{"compound": "K2SiF6 (111)/WSe2 (0001) interface", "method": "r2SCAN+rVV10", "separation work [J/m²]": 0.23, "shortest interfacial contact distance [Å]": 3.30, "interface dipole Δ [eV]": -0.21}
{"compound": "Imm2 Cu2SnTe3(010) on Ia-3 Lu2O3(110)", "method": "r2SCAN+rVV10 with HSE06 band edges", "remark": "this method failed a lab check: a barrier's change between two metals on one substrate", "electron Schottky barrier [eV]": 3.12, "hole Schottky barrier [eV]": 2.60}
{"compound": "triclinic HfZrO4 (101) [baddeleyite (-101)]/InGaN2 (110) [wurtzite (10-10)] interface", "method": "r2SCAN+rVV10", "separation work [J/m²]": 1.86, "shortest interfacial contact distance [Å]": 1.94, "interface dipole Δ [eV]": -0.42}
{"compound": "P63/mmc Li3As(0001) on R-3c LaAlO3(01-12)", "method": "r2SCAN+rVV10", "shortest interfacial contact distance [Å]": 1.78}
{"compound": "Rh (001) bonded to N-terminated ε-TaN-type TaN (11−21)", "method": "r2SCAN+rVV10", "remark": "this method failed its lab check", "ideal work of separation (W_sep) [J/m²]": 3.96, "work of adhesion (capped at twice the metal surface energy) [J/m²]": 3.96, "wetting angle [degrees]": 73}
{"compound": "AlGaSb2 (110) contacted by IrSn", "method": "r2SCAN meta-GGA", "interfacial energy per unit area (γ_int) [J/m²]": 0.23}
{"compound": "GaP (001) contacted by Ti2Ga", "method": "r2SCAN with HSE06 band edges", "remark": "this method failed its lab check", "electron Schottky barrier [eV]": 1.09, "hole Schottky barrier [eV]": 1.15}
{"compound": "Ni dopant on the interfacial Co site of the CoSi2(001)/Si(001) contact, sevenfold interface structure", "system": "1.69×10¹⁴ per cm²", "method": "r2SCAN meta-GGA", "remark": "the contact is strongly strained; an idealized interface; this method failed its lab check", "energy of an interstitial in bulk Si relative to the main interface site [eV]": 2.36, "impurity energy on the Co sublattice in the first atomic plane of CoSi2, referenced to the principal interfacial site [eV]": 0.00, "ΔE vs. main interface site (Co site, 3rd atomic layer of CoSi2) [eV]": 0.15, "energy for Co-site substitution in the CoSi2 interior with respect to the main interfacial site [eV]": 0.18}
{"compound": "monolayer MoS2 stacked on monolayer phosphorene", "method": "r2SCAN+rVV10 with HSE06 band edges", "E_c(MoS2) - E_c(phosphorene) [eV]": -0.301}
{"compound": "crystalline TaV gate electrode on a-ZrO2", "method": "r2SCAN with HSE06 band edges", "remark": "a learned potential made the glass; doubtful", "hole Schottky barrier [eV]": 4.089}
{"compound": "monolayer arsenene stacked on monolayer InSe", "method": "r2SCAN+rVV10", "E_bind [meV/Å²]": 11.68, "d_int [Å]": 3.593, "interface dipole Δ [eV]": -0.041}
{"compound": "PrSF (001)/CdTe (100) stack", "method": "r2SCAN+rVV10 with HSE06 band edges", "remark": "4f levels left out", "E_v(PrSF) - E_v(CdTe) [eV]": -1.66, "E_c(PrSF) - E_c(CdTe) [eV]": -0.88}
{"compound": "CrN (100)/CaTe (100) interface", "method": "r2SCAN+rVV10", "separation work [J/m²]": 0.70, "shortest interfacial contact distance [Å]": 2.52, "interface dipole Δ [eV]": 0.30}
{"compound": "β-Ga2O3 (001) contacted by PdSn4", "method": "r2SCAN meta-GGA", "interfacial energy per unit area (γ_int) [J/m²]": 1.09}
{"compound": "S impurity at the P site of the TiN(001)/InP(001) heterointerface", "system": "1.43×10¹⁴ per cm²", "method": "HSE06 hybrid DFT", "remark": "the Fermi level reaches a band edge; a coarse k-mesh; an idealized interface; the same calculation in r2SCAN failed its lab check on Si and Ge", "n-SBH shift relative to the undoped interface [eV]": 0.22}
{"compound": "a-Y0.6P0.4O1.9/4H-SiC", "method": "r2SCAN with hybrid band edges", "remark": "a learned potential made the glass", "valence band offset (barrier for holes from 4H-SiC into Y0.6P0.4O1.9) [eV]": 2.56}